Calculated properties

Task: estimate the r2SCAN+rVV10 result for the reaction Si-H* + Ge2H6 → Si-GeH3* + GeH4 on (110)-oriented silicon terminated with one hydrogen per topmost surface atom (1.25 nm² cell) (remark: this method missed its lab check on barriers; a lower path may exist).
Answer: surface reaction barrier starting from the adsorbed state 2.51 eV and TS energy relative to separated reactants 2.27 eV

Q: What does rev-vdW-DF2//r2SCAN+rVV10 give for the reaction [C4H9S]* + Ru(EtCp)2 → EtCp* + [C4H9S]Ru(EtCp) (Ru(EtCp)2 = bis(ethylcyclopentadienyl)ruthenium) at a full inhibitor layer of butanethiol (bound by BuSH → C4H9S* + H*; 4.4 per nm²), less one molecule per cell, on adsorbate-free (010) face of NiSi (Miller indices referred to the Pnma cell with b shortest) (1.13 nm² cell) (remark: not checked against measurements; the reference layer relaxed to a lower form; the slab has a lower form)?
A: The overall energy change of reaction from isolated reactants to isolated products is 2.44 eV.

Q: What does r2SCAN+rVV10 give for the reaction Hf(NMe2)4 → C8H23HfN4* + H* (by C-H scission, on the surface's metal atoms; Hf(NMe2)4 = tetrakis(dimethylamido)hafnium) at a full inhibitor layer of aniline (bound by aniline → C6H6N* + ½ H2; 4.0 per nm²) on (2×2)-O/Ru(0001) with 1/4 ML of O at hcp sites (1.76 nm² cell) (remark: not checked against measurements; a product has no bond to the surface, and might desorb)?
A: The reaction energy to the adsorbed products, relative to the separated reactants is 0.18 eV.

Q: What does optB88-vdW//r2SCAN+rVV10 give for the reaction Ru(tmm)(CO)3 → Ru(tmm)(CO)2* + CO (Ru(tmm)(CO)3 = tricarbonyl(trimethylenemethane)ruthenium) at a full inhibitor layer of butylphosphonic acid (bound by BuPO3H2 + OH* → PC4H10O3* + H2O; 4.7 per nm²), less one molecule per cell, on a-Ta2O5 with a surface OH coverage of 4.7 per nm² (1.27 nm² cell) (remark: not checked against measurements; a surface atom is drawn up, over an unknown barrier; one patch of a glass that a learned potential made; the reference layer relaxed to a lower form; the slab has a lower form)?
A: The overall energy change of reaction from isolated reactants to isolated products is 2.22 eV.

Q: What does r2SCAN+rVV10 give for dicarbonyl(methylcyclopentadienyl)(nitrosyl)molybdenum adsorbed on amorphous WO3 with 4.1 OH/nm² (model of the native oxide on W) (1.46 nm² cell) (remark: one patch of a glass that a learned potential made)?
A: The minimum O(molecule)–H(surface) distance is 1.95 Å and the net Bader charge of the adsorbed molecule is 0.04 e.

Q: What does r2SCAN+rVV10 give for MoOCl4 adsorbed on a full inhibitor layer of butanethiol (bound by BuSH → C4H9S* + ½ H2; 6.1 per nm²) on clean W(110) surface (1.48 nm² cell) (remark: the adsorbed precursor is ionized, so this holds only at about one per cell)?
A: The closest Mo···H contact, Mo of the molecule to H of an inhibitor is 2.74 Å, the z-position of the precursor Mo relative to the top heavy atom of the undisturbed layer is 3.3 Å and the net Bader charge of the adsorbed molecule is -0.72 e.

Q: What does transition-state theory on optB88-vdW//r2SCAN+rVV10 give for the reaction [C4H9S]* + GaCl3 → Cl* + [C4H9S]GaCl2 at a full inhibitor layer of butanethiol (bound by BuSH → C4H9S* + ½ H2; 5.6 per nm²), less one molecule per cell, on bare TiN(100) slab (1.78 nm² cell, gas at 10 Pa) (remark: not checked against measurements; from a constrained structure, not a true saddle; in the adsorbed product the ligand only bridges to the surface; the reference layer relaxed to a lower form; the top may be a constrained point on the way into the layer; with estimated vibrations)?
A: The base-10 logarithm of the per-site net rate in s⁻¹ at 150 °C, assuming no competing reactions is -0.9, the base-10 logarithm of the per-site net rate in s⁻¹ at 250 °C, assuming no competing reactions is -0.8 and the base-10 logarithm of the per-site net rate in s⁻¹ at 350 °C, assuming no competing reactions is -0.7.

Q: What does rev-vdW-DF2//r2SCAN+rVV10 give for the reaction MoCl5 → MoCl4* + Cl* at a full inhibitor layer of FC6H4NH2 (bound by FC6H4NH2 + OH* → C6H5NF* + H2O; 3.6 per nm²), less one molecule per cell, on a-Al2O3 with a surface OH coverage of 7.2 per nm² (1.11 nm² cell) (remark: not checked against measurements; in the adsorbed product the ligand only bridges to the surface; one patch of a glass that a learned potential made; the slab has a lower form)?
A: The reaction energy to the adsorbed products, relative to the separated reactants is -1.04 eV.

Task: estimate the optB88-vdW//r2SCAN+rVV10 result for the reaction [C6H5O]* + HfCl4 → Cl* + [C6H5O]HfCl3 at a full inhibitor layer of phenol (bound by phenol + OH* → C6H5O* + H2O; 4.1 per nm²), less one molecule per cell, on a-SiO2 with a surface OH coverage of 4.1 per nm² (1.45 nm² cell) (remark: not checked against measurements; an unconfirmed saddle; one patch of a glass that a learned potential made; the slab has a lower form).
Answer: TS energy relative to separated reactants 0.61 eV and surface reaction barrier starting from the adsorbed state 1.36 eV

Task: estimate the r2SCAN+rVV10 result for the reaction Mo(PhEt)2 → MoC8H10* + C8H10* (Mo(PhEt)2 = bis(ethylbenzene)molybdenum) on clean Cu(111) surface (1.48 nm² cell) (remark: this method missed its lab check on barriers; a structure isn't fully relaxed; the path was followed in a higher electronic state; the saddle may be that of another motion).
Answer: TS energy relative to separated reactants -0.16 eV

Task: estimate the transition-state theory on optB88-vdW//r2SCAN+rVV10 result for HfCl4 adsorbed on a full inhibitor layer of phenol (bound by phenol → C6H5O* + H*; 1.7 per nm²) on amorphous Si3N4 with 4.3 NH2 and 4.3 NH per nm² (1.16 nm² cell) (remark: not checked against measurements; one patch of a glass that a learned potential made; the slab has a lower form; with estimated vibrations).
Answer: activation energy for molecular desorption from the Arrhenius equation at 250 °C 1.95 eV, log10(k_des/s⁻¹) for molecular desorption at 150 °C -4.5, log10(k_des/s⁻¹) for molecular desorption at 250 °C 0.0 and log10(k_des/s⁻¹) for molecular desorption at 350 °C 3.0

Q: What does r2SCAN+rVV10 give for the reaction HfCp(NMe2)3 → Hf(C5H5)(NMe2)2* + NMe2* (HfCp(NMe2)3 = (cyclopentadienyl)tris(dimethylamido)hafnium) on bare amorphous HfO2 substrate (1.19 nm² cell) (remark: not checked against measurements; one patch of a glass that a learned potential made)?
A: The reaction energy from the separated reactants to the adsorbed products, with the surface annealed is -4.14 eV.

Q: What does r2SCAN+rVV10 give for the reaction Ge-H* + MoCl5 → Ge-MoCl4* + HCl on Si0.5Ge0.5(100)-(2×1), with one H on each dimer atom (1.22 nm² cell) (remark: one random arrangement of the alloy)?
A: The dTS(H–Cl) of the bond formed in the reaction is 1.64 Å, the dTS(Mo–Ge) of the bond formed in the reaction is 2.91 Å, the Ge–H separation at the saddle point for the bond that breaks is 1.84 Å, the Mo–Cl separation at the saddle point for the bond that breaks is 2.60 Å, the lower bound on the magnitude of the imaginary vibrational frequency at the transition state is 233 cm⁻¹ and the zero-point vibrational energy (ZPVE) correction to the transition-state energy vs separated reactants is -0.06 eV.

Task: estimate the transition-state theory on r2SCAN+rVV10 result for the reaction MoO2Cl2 → MoO2Cl* + Cl* at a full inhibitor layer of butanethiol (bound by BuSH → C4H9S* + ½ H2; 7.0 per nm²) on clean Rh(111) surface (0.99 nm² cell, gas at 10 Pa) (remark: not checked against measurements; an inhibitor lifts off the surface, over an unknown barrier; an unconfirmed saddle; includes a rearrangement of the surface; r2SCAN+rVV10's magnetism here may be an artefact; the inhibitors move aside, over an unknown barrier; with estimated vibrations).
Answer: activation energy for reaction out of the adsorbed state from the Arrhenius equation at 400 °C 1.79 eV, log10(ν / s⁻¹) of the reaction out of the adsorbed state at 400 °C 12.6, log k (base 10, k in s⁻¹) for the surface reaction from the adsorbed state at 400 °C -0.8 and log10 of forward reaction events per site per second at 400 °C, disregarding the reverse reaction -10.1

Q: What does r2SCAN+rVV10 give for the reaction O-H* + HfCl4 → O-HfCl3* + HCl at a full inhibitor layer of ethanol (bound by EtOH + OH* → C2H5O* + H2O; 3.4 per nm²) on a-MoO3 surface (4.1 OH nm⁻²) representing the native oxide of molybdenum (1.46 nm² cell) (remark: not checked against measurements; from a constrained structure, not a true saddle; one patch of a glass that a learned potential made)?
A: The TS energy relative to separated reactants is -0.66 eV, the surface reaction barrier starting from the adsorbed state is 1.08 eV and the transition-state destabilization by the inhibitor (positive if raised), inhibited minus uninhibited surface at their respective best sites is 0.02 eV.

Q: What does transition-state theory on rev-vdW-DF2//r2SCAN+rVV10 give for the reaction C7H15F3NSi* → CH2* + C6H13F3NSi* at a full inhibitor layer of (dimethylamino)dimethyl(3,3,3-trifluoropropyl)silane (bound by SiMe2(C2H4CF3)(NMe2) → SiC7H15NF3* + ½ H2; 2.0 per nm²) on bare Mo(110) (1.54 nm² cell) (remark: r2SCAN+rVV10 missed its lab check on layers' densities and losses; the reference surface relaxed to a lower form; with estimated vibrations)?
A: The forward Arrhenius activation energy at 250 °C is 0.29 eV, the log10 of the forward reaction rate constant in s⁻¹, T = 250 °C is 10.2 and the log10 of forward reaction events per site per second at 250 °C, disregarding the reverse reaction is 10.2.

Q: What does transition-state theory on optB88-vdW//r2SCAN+rVV10 give for the reaction Si3H8 → SiH2(SiH3)* + SiH3* on bare Ge(100), with buckled dimers (p(2×2)) (1.28 nm² cell, gas at 10 Pa) (remark: r2SCAN+rVV10 missed its lab check on sticking probabilities; a lower path may exist; with estimated vibrations)?
A: The log k (base 10, k in s⁻¹) for the surface reaction from the adsorbed state at 250 °C is 4.1.

Task: estimate the transition-state theory on ωB97M-V//r2SCAN+rVV10 result for the reaction [C4H10O3P]H* + Ru(EtCp)2 → [C4H10O3P]Ru(EtCp)* + EtCpH (Ru(EtCp)2 = bis(ethylcyclopentadienyl)ruthenium) at a full inhibitor layer of butylphosphonic acid (bound by BuPO3H2 + OH* → PC4H10O3* + H2O; 4.5 per nm²), less one molecule per cell, on hydroxylated monoclinic ZrO2(-111) with 4.5 bridging OH nm⁻² (1.33 nm² cell, gas at 10 Pa) (remark: not checked against measurements; the reference layer relaxed to a lower form; with estimated vibrations).
Answer: log10 k in s⁻¹ for the product desorption step at 250 °C 9.9

Task: estimate the r2SCAN+rVV10 result for the reaction Ru(tmm)(CO)3 → C7H5O3Ru* + H* (by C-H scission; Ru(tmm)(CO)3 = tricarbonyl(trimethylenemethane)ruthenium) at a full inhibitor layer of (dimethylamino)trimethylsilane (bound by SiMe3(NMe2) → SiC5H14N* + ½ H2; 1.9 per nm²) on clean Ir(111) surface (1.59 nm² cell) (remark: the inhibitors move aside, over an unknown barrier).
Answer: atoms-in-molecules (AIM) charge of the reacting Ir atom at the transition state 0.04 e, atoms-in-molecules (AIM) charge of the reacting C atom at the transition state -0.23 e and atoms-in-molecules (AIM) charge of the reacting H atom at the transition state 0.02 e

Task: estimate the transition-state theory on r2SCAN+rVV10 (no better than guessing on published processes) result for the initial uptake of tricarbonyl(trimethylenemethane)ruthenium with no inhibitor on bare NiAl(110) versus amorphous SiO2 with 4.1 OH per nm² (precursor at 10 Pa) (remark: this method missed its lab check on sticking probabilities; first steps on ideal surfaces, not a film's selectivity; one patch of a glass that a learned potential made; the limits are for a further step that takes 1 s or no time; the reference surface relaxed to a lower form; the slab has a lower form; this approach missed its lab check on selectivity; uptake on NiAl(110) may be too high).
Answer: lower-bound log₁₀ uptake-rate ratio, NiAl(110)/SiO2, at 250 °C 7.3, lower-bound log₁₀ uptake-rate ratio, NiAl(110)/SiO2, at 350 °C 7.0, upper-bound log10 uptake-rate ratio NiAl(110)/SiO2 at 250 °C 8.8 and upper-bound log10 uptake-rate ratio NiAl(110)/SiO2 at 350 °C 10.3

Q: What does transition-state theory on optB88-vdW//r2SCAN+rVV10 (no better than guessing on published processes) give for the initial uptake of bis(cyclopentadienyl)ruthenium with no inhibitor on bare Co(0001) as against amorphous SiO2 with 4.1 × 10¹⁴ OH/cm² (precursor at 10 Pa) (remark: r2SCAN+rVV10 missed its lab check on sticking probabilities; first steps on ideal surfaces, not a film's selectivity; one patch of a glass that a learned potential made; the slab has a lower form; this approach missed its lab check on selectivity; uptake on Co(0001) may be too high)?
A: The log10 of the Co(0001)/SiO2 uptake rate ratio at 150 °C is 14.4, the log10 of the Co(0001)/SiO2 uptake rate ratio at 250 °C is 11.6 and the log10 of the Co(0001)/SiO2 uptake rate ratio at 350 °C is 9.5.